Simulation summary

| Compound | Space group | System | Method | Remark | μ_Si in the PAW sphere at defect charge state q = -1 [Bohr magnetons] |
|---|---|---|---|---|---|
| ordered In0.5Al0.5P | P-4m2, no. 115 | Si at an interstitial site | r2SCAN | the spin is unsure; a lower state may be missing | 0.02 |